First-principles data

| crystal | method | remark | Ag monovacancy formation energy [eV] | silver self-interstitial formation energy [eV] |
|---|---|---|---|---|
| Ag self-diffusion in bulk fcc Ag | DFT (PBEsol) | the same calculation in r2SCAN missed its lab check | 0.99 | 3.49 |